{"formula": "orthorhombic ordered Cd0.25Hg0.75I1.25Br0.75", "sg": "No. 25", "xc": "LDA", "energy of mixing from CdHg3I8 and CdHg3Br8 in the Pmm2 structure [meV/atom]": 1.630}